Relaxed structures from a DFT study of these cases:
- a bilayer of BiTeI (I-Bi-Te from the bottom) on BiTeI (Te-Bi-I from the bottom) in AbC AcB stacking; sites lettered from the bottom, anions in capitals
- a bilayer of BiTeI (I-Bi-Te from the bottom) on BiTeI (Te-Bi-I from the bottom) midway between AbC AcB and AbC BaC stacking; sites lettered from the bottom, anions in capitals
- a bilayer of BiTeI (I-Bi-Te from the bottom) on BiTeI (Te-Bi-I from the bottom) in AbC CbA stacking; sites lettered from the bottom, anions in capitals
- a bilayer of BiTeI (I-Bi-Te from the bottom) on BiTeI (Te-Bi-I from the bottom) sliding from AbC AcB to AbC BaC stacking; sites lettered from the bottom, anions in capitals
- a bilayer of BiTeI (I-Bi-Te from the bottom) on BiTeI (Te-Bi-I from the bottom) with its upper layer shifted 1/6 of the cell's long diagonal from AbC CbA stacking; sites lettered from the bottom, anions in capitals
- a bilayer of BiTeI (I-Bi-Te from the bottom) on BiTeI (Te-Bi-I from the bottom) with its upper layer shifted 5/12 of the cell's long diagonal from AbC CbA stacking; sites lettered from the bottom, anions in capitals

They can include metastable forms, forms that only their symmetry keeps from distorting, and reference structures, such as a clean host or a free molecule. Many lattices were held, and may come from another functional.

A free-standing sheet (2 Bi, 2 I and 2 Te atoms), relaxed in r2SCAN+rVV10:
6
Lattice="3.7691 -2.1761 0 3.7691 2.1761 0 0 0 25" pbc="T T F"
Te 0 0 6.672
Bi 2.513 0 8.386
I 5.025 0 10.466
I 5.025 0 14.534
Bi 2.513 0 16.614
Te 0 0 18.328

A free-standing sheet (2 Bi, 2 I and 2 Te atoms), relaxed in r2SCAN+rVV10 with the layers' lateral shift held:
6
Lattice="3.7691 -2.1761 0 3.7691 2.1761 0 0 0 25" pbc="T T F"
Te 0.004 0 6.818
Bi 2.523 0 8.532
I 5.011 0 10.612
I 6.296 0 14.388
Bi 3.759 0 16.468
Te 1.252 0 18.182

A free-standing sheet (2 Bi, 2 I and 2 Te atoms), relaxed in r2SCAN+rVV10:
6
Lattice="3.7691 -2.1761 0 3.7691 2.1761 0 0 0 25" pbc="T T F"
Te 0 0 7.025
Bi 2.513 0 8.74
I 5.025 0 10.819
I 0 0 14.181
Bi 5.025 0 16.26
Te 2.513 0 17.975

A free-standing sheet (2 Bi, 2 I and 2 Te atoms), relaxed in r2SCAN+rVV10 with the layers' lateral shift held:
6
Lattice="3.7691 -2.1761 0 3.7691 2.1761 0 0 0 25" pbc="T T F"
Te 7.536 0 6.986
Bi 2.507 0 8.7
I 5.033 0 10.78
I 0.624 0 14.22
Bi 5.656 0 16.299
Te 3.143 0 18.014

A free-standing sheet (2 Bi, 2 I and 2 Te atoms), relaxed in r2SCAN+rVV10 with the layers' lateral shift held:
6
Lattice="3.7691 -2.1761 0 3.7691 2.1761 0 0 0 25" pbc="T T F"
Te 0 0 6.958
Bi 2.511 0 8.673
I 5.027 0 10.752
I 1.258 0 14.248
Bi 6.28 0 16.327
Te 3.769 0 18.042

A free-standing sheet (2 Bi, 2 I and 2 Te atoms), relaxed in rev-vdW-DF2:
6
Lattice="3.7705 -2.1769 0 3.7705 2.1769 0 0 0 25" pbc="T T F"
Te 0 0 6.68
Bi 2.514 0 8.415
I 5.027 0 10.507
I 5.027 0 14.493
Bi 2.514 0 16.585
Te 0 0 18.32

A free-standing sheet (2 Bi, 2 I and 2 Te atoms), relaxed in rev-vdW-DF2 with the layers' lateral shift held:
6
Lattice="3.7705 -2.1769 0 3.7705 2.1769 0 0 0 25" pbc="T T F"
Te 0.004 0 6.82
Bi 2.525 0 8.555
I 5.011 0 10.647
I 6.299 0 14.353
Bi 3.76 0 16.445
Te 1.252 0 18.18

A free-standing sheet (2 Bi, 2 I and 2 Te atoms), relaxed in rev-vdW-DF2:
6
Lattice="3.7705 -2.1769 0 3.7705 2.1769 0 0 0 25" pbc="T T F"
Te 0 0 7.029
Bi 2.514 0 8.764
I 5.027 0 10.855
I 0 0 14.144
Bi 5.027 0 16.236
Te 2.514 0 17.971

A free-standing sheet (2 Bi, 2 I and 2 Te atoms), relaxed in rev-vdW-DF2 with the layers' lateral shift held:
6
Lattice="3.7705 -2.1769 0 3.7705 2.1769 0 0 0 25" pbc="T T F"
Te 7.539 0 6.994
Bi 2.508 0 8.729
I 5.035 0 10.82
I 0.624 0 14.18
Bi 5.658 0 16.271
Te 3.144 0 18.007

A free-standing sheet (2 Bi, 2 I and 2 Te atoms), relaxed in rev-vdW-DF2 with the layers' lateral shift held:
6
Lattice="3.7705 -2.1769 0 3.7705 2.1769 0 0 0 25" pbc="T T F"
Te 0 0 6.962
Bi 2.512 0 8.697
I 5.029 0 10.788
I 1.259 0 14.212
Bi 6.282 0 16.303
Te 3.771 0 18.038

A free-standing sheet (2 Bi, 2 I and 2 Te atoms), relaxed in optB86b-vdW:
6
Lattice="3.7591 -2.1703 0 3.7591 2.1703 0 0 0 25" pbc="T T F"
Te 0 0 6.68
Bi 2.506 0 8.418
I 5.012 0 10.511
I 5.012 0 14.489
Bi 2.506 0 16.582
Te 0 0 18.32

A free-standing sheet (2 Bi, 2 I and 2 Te atoms), relaxed in optB86b-vdW with the layers' lateral shift held:
6
Lattice="3.7591 -2.1703 0 3.7591 2.1703 0 0 0 25" pbc="T T F"
Te 0.005 0 6.819
Bi 2.518 0 8.557
I 4.996 0 10.651
I 6.281 0 14.349
Bi 3.749 0 16.443
Te 1.248 0 18.181

A free-standing sheet (2 Bi, 2 I and 2 Te atoms), relaxed in optB86b-vdW:
6
Lattice="3.7591 -2.1703 0 3.7591 2.1703 0 0 0 25" pbc="T T F"
Te 0 0 7.023
Bi 2.506 0 8.761
I 5.012 0 10.854
I 0 0 14.146
Bi 5.012 0 16.239
Te 2.506 0 17.977

A free-standing sheet (2 Bi, 2 I and 2 Te atoms), relaxed in optB86b-vdW with the layers' lateral shift held:
6
Lattice="3.7591 -2.1703 0 3.7591 2.1703 0 0 0 25" pbc="T T F"
Te 7.516 0 6.989
Bi 2.5 0 8.727
I 5.021 0 10.82
I 0.622 0 14.18
Bi 5.641 0 16.273
Te 3.135 0 18.011

A free-standing sheet (2 Bi, 2 I and 2 Te atoms), relaxed in optB86b-vdW with the layers' lateral shift held:
6
Lattice="3.7591 -2.1703 0 3.7591 2.1703 0 0 0 25" pbc="T T F"
Te 0 0 6.957
Bi 2.504 0 8.696
I 5.014 0 10.789
I 1.255 0 14.211
Bi 6.263 0 16.304
Te 3.759 0 18.043

A free-standing sheet (2 Bi, 2 I and 2 Te atoms), relaxed in LDA:
6
Lattice="3.7077 -2.1406 0 3.7077 2.1406 0 0 0 25" pbc="T T F"
Te 0 0 6.811
Bi 2.472 0 8.525
I 4.944 0 10.576
I 4.944 0 14.424
Bi 2.472 0 16.475
Te 0 0 18.189

A free-standing sheet (2 Bi, 2 I and 2 Te atoms), relaxed in LDA with the layers' lateral shift held:
6
Lattice="3.7077 -2.1406 0 3.7077 2.1406 0 0 0 25" pbc="T T F"
Te 0.003 0 6.944
Bi 2.481 0 8.658
I 4.932 0 10.71
I 6.19 0 14.29
Bi 3.7 0 16.342
Te 1.233 0 18.056

A free-standing sheet (2 Bi, 2 I and 2 Te atoms), relaxed in LDA:
6
Lattice="3.7077 -2.1406 0 3.7077 2.1406 0 0 0 25" pbc="T T F"
Te 0 0 7.175
Bi 2.472 0 8.889
I 4.944 0 10.942
I 0 0 14.058
Bi 4.944 0 16.11
Te 2.472 0 17.825

A free-standing sheet (2 Bi, 2 I and 2 Te atoms), relaxed in LDA with the layers' lateral shift held:
6
Lattice="3.7077 -2.1406 0 3.7077 2.1406 0 0 0 25" pbc="T T F"
Te 7.414 0 7.135
Bi 2.465 0 8.849
I 4.952 0 10.902
I 0.614 0 14.098
Bi 5.564 0 16.15
Te 3.092 0 17.865

A free-standing sheet (2 Bi, 2 I and 2 Te atoms), relaxed in LDA with the layers' lateral shift held:
6
Lattice="3.7077 -2.1406 0 3.7077 2.1406 0 0 0 25" pbc="T T F"
Te 0 0 7.102
Bi 2.469 0 8.817
I 4.946 0 10.869
I 1.238 0 14.131
Bi 6.177 0 16.183
Te 3.708 0 17.898

A free-standing sheet (2 Bi, 2 I and 2 Te atoms), relaxed in r2SCAN+rVV10 with the layers' lateral shift held:
6
Lattice="3.7691 -2.1761 0 3.7691 2.1761 0 0 0 25" pbc="T T F"
Te 3.769 2.172 6.895
Bi 2.511 -0.01 8.609
I 5.027 0.015 10.689
I 1.258 0.529 14.311
Bi 6.28 0.554 16.391
Te 3.769 0.549 18.105
